Simulation summary

Task: estimate the optB88-vdW//r²SCAN+rVV10 result for the reaction Mo(cht)(CO)3 → Mo(cht)(CO)2* + CO* (Mo(cht)(CO)3 = tricarbonyl(cycloheptatriene)molybdenum) at a full inhibitor layer of ethanol (bound by EtOH → C2H5O* + ½ H2; 6.7 per nm²) on bare tungsten(110) (1.48 nm² cell) (remark: not checked against measurements; a spectator ligand has slipped on or left its metal; other bonds change too; the inhibitors move aside, over an unknown barrier).
Answer: reaction energy to the adsorbed products, relative to the separated reactants 0.72 eV